Simulation summary

1. WMoSe2Te2 [P3m1, trigonal]: HSE06 theoretical E_gap 0.84 eV
2. La2YLuO6 [P3m1, trigonal], P3m1-ordered, unlike-pair fraction 40%: SevenNet-0 (machine-learned potential) energy relative to the P3m1 ordering with 20% unlike pairs -8.207 meV/atom
3. HfZr2N3 [Cmcm]: PBEsol d_max from N to its first coordination shell 2.296 Å
4. WMoO2S2 [P-6m2], -1% biaxial strain in the (0001) plane: PBE+D3(BJ) volume 14.1 Å³/atom
5. ordered AlP0.2As0.8 [R3m, rhombohedral], +1% biaxial strain in (0001), no Poisson relaxation: PBEsol average electron effective mass 0.32 m₀
6. FeCr2S2Se2 [C2/m]: MACE-MPA-0 (machine-learned potential) lowest ω_opt(Γ) (< 0 if imaginary) 77.21 cm⁻¹
7. GaIn2Sb3 [Cmcm, orthorhombic]: r2SCAN+D3(BJ) (remark: doubtful: it includes the strain energy of another functional's geometry) formation energy from the elements 0.07 eV per atom
8. Ag2Cu3InSn2 [Pm, monoclinic], under +3% shear between [001] and [010]: r2SCAN near-Fermi-level density of states (DOS, window half-width ≈ 0.2 eV) 0.318 states/eV per atom, strain energy E_s 1.367 meV/atom, τ 0.829 GPa
9. perovskite cesium cadmium fluoride, cell parameters taken from CsHgF3: SCAN theoretical E_g (direct) 4.736 eV
10. ordered Sc0.6Ga0.4N [C2/m, monoclinic]: PET-OMAD-S (machine-learned potential) volume 10.5 Å³/atom
11. Mg4ZnSb [R-3m]: PBEsol theoretical density 3.314 g/cm3, average nearest-neighbor distance 2.739 Å, lattice parameter along the a axis 4.567 Å, unit-cell edge length c 23.67 Å, avg. NN distance at the Zn site (8 neighbors) 2.735 Å
12. YScGa4N6 [Cm, monoclinic], +0.8% isotropic strain within the (100) plane: r2SCAN average electron effective mass 0.44 m₀